O1 S5 Si2 Sn1 in P1; HSE06@PBE; calculated band-gap energy 2.72 eV